DFT results

* ZnTa2O6 (P42/mnm), +3% uniaxial strain along [001], other dimensions held: MACE-MPA-0 (machine-learned potential) total energy per atom referenced to zero strain 11.64 meV atom⁻¹, stress along the uniaxial loading direction (positive for tension) 10.07 GPa
* tetragonal BSi2As (I-42d), under biaxial strain of -0.75% in the (001) plane: DFT (r2SCAN) total energy per atom referenced to zero strain 1.376 meV atom⁻¹, average in-plane stress (tensile positive) -1.816 GPa
* orthorhombic Al2NP (Pmn21), under biaxial strain of +1.5% in the (001) plane: TPSS total energy per atom referenced to zero strain 5.803 meV atom⁻¹, average in-plane stress (tensile positive) 4.146 GPa
* orthorhombic Si7C (Pmm2), uniaxially strained by +2.4% along [010]: SCAN total energy per atom referenced to zero strain 6.256 meV atom⁻¹, stress along the uniaxial loading direction (positive for tension) 4.720 GPa
* ZnWO4 (P2/c), +2% uniaxial strain along [010], other dimensions held: AM05 total energy per atom referenced to zero strain 2.710 meV atom⁻¹, stress along the uniaxial loading direction (positive for tension) 3.700 GPa
* monoclinic LaAlTe2 (Pm), uniaxially strained by -1.2% along [001]: r2SCAN+SOC total energy per atom referenced to zero strain 1.279 meV atom⁻¹, stress along the uniaxial loading direction (positive for tension) -1.145 GPa
* cubic In4Co4BiSb3 (P-43m), uniaxially strained by +2% along [110]: PET-OMat-S (machine-learned potential) total energy per atom referenced to zero strain 2.140 meV atom⁻¹, stress along the uniaxial loading direction (positive for tension) 1.686 GPa
* SnSi5 (P3m1), +3% biaxial strain in the (0001) plane, other dimensions held: DFT (PBEsol) total energy per atom referenced to zero strain 22.58 meV atom⁻¹, average in-plane stress (tensile positive) 5.193 GPa
* orthorhombic yttrium indate, under biaxial strain of +0.8% in the (010) plane: PET-OMat-S+D3(BJ) (machine-learned potential) total energy per atom referenced to zero strain 1.217 meV atom⁻¹, average in-plane stress (tensile positive) 1.803 GPa
* rhombohedral RbLi2YCl6 (R-3), [0001], [1-100] shear strain component = +5.4%: PET-OMAD-S (machine-learned potential) total energy per atom referenced to zero strain 1.392 meV atom⁻¹, shear component of the stress tensor 0.287 GPa
* hexagonal molybdenum mononitride (MoN) (P63/mmc), biaxially strained by +2.4% in the (10-10) plane, cell otherwise fixed: PET-OMAD-S (machine-learned potential) total energy per atom referenced to zero strain 27.88 meV atom⁻¹, average in-plane stress (tensile positive) 17.99 GPa
* In3GaAs4 (P-4m2), -0.75% biaxial strain in the (110) plane: DFT (r2SCAN) total energy per atom referenced to zero strain 0.852 meV atom⁻¹, average in-plane stress (tensile positive) -0.680 GPa
* cubic boron monoarsenide (F-43m), uniaxially strained by -1% along [001]: DFT (PBEsol) total energy per atom referenced to zero strain 1.079 meV atom⁻¹, stress along the uniaxial loading direction (positive for tension) -2.456 GPa
* SnO (Pmn21), +1.2% shear strain between [100] and [001]: DFT-LDA total energy per atom referenced to zero strain 0.197 meV atom⁻¹, shear component of the stress tensor 0.298 GPa
* Cs2KRbPt2C4 (Cm), -1% biaxial strain in the (010) plane: DFT (PBEsol) total energy per atom referenced to zero strain 2.948 meV atom⁻¹, average in-plane stress (tensile positive) -1.813 GPa
* galena (lead sulphide), under biaxial strain of -1% in the (111) plane: DFT (PBEsol) total energy per atom referenced to zero strain 1.357 meV atom⁻¹, average in-plane stress (tensile positive) -0.819 GPa
* baddeleyite-type titania, [100], [010] shear strain component = +1.5%: PET-OMat-S (machine-learned potential) total energy per atom referenced to zero strain 0.677 meV atom⁻¹, shear component of the stress tensor 1.472 GPa
* rhombohedral Se4O9 (R-3), under biaxial strain of -1% in the (0001) plane: vdW-DF3-opt1 total energy per atom referenced to zero strain 1.566 meV atom⁻¹, average in-plane stress (tensile positive) -1.854 GPa
* chalcopyrite zinc tin nitride (I-42d), biaxially strained by +1% in the (001) plane, cell otherwise fixed: PET-MAD-S 1.6 (machine-learned potential) total energy per atom referenced to zero strain 2.575 meV atom⁻¹, average in-plane stress (tensile positive) 2.997 GPa
* CsNaOsO4 (I-4), -1.5% biaxial strain in the (100) plane, other dimensions held: DFT (PBEsol) total energy per atom referenced to zero strain 1.260 meV atom⁻¹, average in-plane stress (tensile positive) -0.610 GPa
* wurtzite InP (P63mc), -1.6% biaxial strain in the (11-20) plane: GFN1-xTB (tight binding) total energy per atom referenced to zero strain 4.974 meV atom⁻¹, average in-plane stress (tensile positive) -1.852 GPa
* NbAu5 (Cmmm), -0.8% uniaxial strain along [001]: MACE-MPA-0 (machine-learned potential) (remark: doubtful: it relaxed to a cell whose proportions differ from the given one's by over 8%) total energy per atom referenced to zero strain 0.209 meV atom⁻¹, stress along the uniaxial loading direction (positive for tension) -0.458 GPa
* tetragonal CdHgZn2S4 (P-42m), [110], [001] shear strain component = +5.4%: DFT (r2SCAN) total energy per atom referenced to zero strain 6.629 meV atom⁻¹, shear component of the stress tensor 1.761 GPa
* zinc blende cadmium(II) selenide, uniaxially strained by -1.5% along [111]: DFT (r2SCAN) total energy per atom referenced to zero strain 1.289 meV atom⁻¹, stress along the uniaxial loading direction (positive for tension) -0.867 GPa